DFT results

## Fe2(SeO3)3·H2O (P21/c)
r2SCAN+U results
m$_{h}$* (∥ b): 3.9 m_e
m$_{h}$ at 5° to [001]: 8.5 m_e
hole effective mass m$_{h}$* at 5° from the (100) normal: 8.8 m_e

## tetragonal CsKNa$_{2}$Te$_{2}$ (P4mm, tetragonal)
r2SCAN+rVV10 results
in-plane (ab) electron effective mass: 0.27 m_e
conduction-band effective mass along c: 0.26 m_e

## triclinic Bi$_{3}$AsO$_{7}$ (P$\bar{1}$, triclinic)
r2SCAN results
electron effective mass m$_{e}$* at 2° to [011]: 0.55 m_e
electron effective mass m$_{e}$* at 3° to [01$\bar{1}$]: 0.62 m_e
m$_{e}$* at 2° from the (100) plane normal: 1.9 m_e

## trigonal Ti$_{6}$CN (P$\bar{3}$1c, trigonal)
r2SCAN results
volume per atom: 14 Å³/atom

## monoclinic RuSi (C2/m, monoclinic)
r2SCAN results
elastic stiffness C44: 112 GPa
elastic stiffness C55: 141 GPa
elastic stiffness C66: 103 GPa
elastic stiffness C15: -25.5 GPa
elastic stiffness C25: -17.8 GPa
elastic stiffness C35: 6.7 GPa

## YRh2P2 (P4/nmm)
r2SCAN results
average Y Bader charge: 1.78 e
average Rh Bader charge: -0.46 e
average P Bader charge: -0.43 e

## Sr3Ni2Ga9 (Immm)
r2SCAN results
partial DOS of Sr 4d states at E$_{F}$ per eV and Sr atom: 0.45
partial DOS of Ni 3d states at E$_{F}$ per eV and Ni atom: 0.49
partial DOS of Ga 4s states at E$_{F}$ per eV and Ga atom: 0.057
partial DOS of Ga 4p states at E$_{F}$ per eV and Ga atom: 0.31

## triclinic Ba$_{6}$RhO$_{2}$ (P$\bar{1}$, triclinic)
r2SCAN+rVV10 results
EFG V$_{zz}$ (Rh): 2.63 ×10²¹ V/m²
η$_{Q}$(Rh): 0.34

## orthorhombic Ba$_{4}$Y$_{2}$Cu$_{5}$PdO$_{14}$ (Fmmm, orthorhombic)
HSE06 results
largest magnitude of the magnetisation integrated over one Cu-centred atomic sphere: 0.68 μB
largest magnitude of the magnetisation integrated over one Pd-centred atomic sphere: 0.33 μB
largest magnitude of the magnetisation integrated over one O-centred atomic sphere: 0.15 μB

## tetragonal Ni$_{5}$AgGa$_{4}$ (P4/mmm, tetragonal)
r2SCAN results
EFG V$_{zz}$ (Ag): -0.45 ×10²¹ V/m²
η$_{Q}$(Ag): 0.00

## GaAl2(PO4)3 (C2)
r2SCAN results
elastic stiffness C46: 8.7 GPa

## triclinic C$_{17}$H$_{22}$N$_{2}$O$_{2}$ (P1, triclinic)
r2SCAN+rVV10 results
bulk modulus: 16 GPa

## orthorhombic Ba$_{4}$Au$_{3}$Ge (Pmm2, orthorhombic)
r2SCAN results
ρλ along the worst axis: 85.6 ×10⁻¹⁶ Ω m²

## rhombohedral Na$_{4}$ScIn$_{3}$S$_{8}$ (R$\bar{3}$m, rhombohedral)
r2SCAN results
average Bader volume per Na atom: 9.2 Å^3
average Bader volume per Sc atom: 10.2 Å^3
average Bader volume per In atom: 14.9 Å^3
average Bader volume per S atom: 30.1 Å^3

## tetragonal Cs$_{2}$PaI$_{5}$F (I4mm, tetragonal)
r2SCAN+rVV10 results
Cs 5p orbital occupancy per atom: 6.0
barycentre of the filled part of the Cs 5p band referenced to the valence band edge E$_{v}$: -9.18 eV
Pa 6d orbital occupancy per atom: 1.8
barycentre of the filled part of the Pa 6d band referenced to the valence band edge E$_{v}$: -3.92 eV
Pa 5f orbital occupancy per atom: 1.9
barycentre of the filled part of the Pa 5f band referenced to the valence band edge E$_{v}$: -1.15 eV

## trigonal CsPbYI$_{6}$ (P312, trigonal)
HSE06 results
computed band gap: 4.0 eV